1. CaBa2S3 (Immm): GW (G0W0 from r²SCAN) calculated smallest direct gap 3.834 eV
2. TlPbCsCl6 (P312): HSE formation energy -1.23 eV per atom